DFT results

compound	case	functional	remark	effective coordination number averaged over Gd sites	average Gd bond length [Å]	average net Bader charge per Gd atom [e]	Gd–Gd nearest-neighbour separation [Å]	minimum Gd–oxygen vacancy separation [Å]	mean change in the vectors of bonds distant from the dopant sites [Å]
free-standing ZrO2 slab (parent phase: tetragonal P42/nmc, orientation: (101), cation layers: 6)	Miller indices referred to a 3.6 × 3.6 × 5.2 Å cell, clean surfaces, 2 Gd substituting for Zr and 1 O vacancy per 45 Å² cell, dopants in the central layers	r2SCAN+rVV10	not checked against measurements; the doped film is only metastable	7.7	2.345	2.13	3.61	4.04	0.12